1. (Sc, Sb) co-doped rutile TiO2 with 4 Sc and 4 Sb on Ti sites in 8 formula units, lowest arrangement found, stress-free, space group Cmmm, the ideal rutile cell's axes a ≤ b, single domain at 0 K and fixed strain: LDA (remark: the same calculation in r2SCAN+rVV10 missed its lab check; undoped rutile TiO2 comes out much too soft) lowest principal static permittivity 13.4, middle principal static permittivity 14.5, highest principal static permittivity 15.1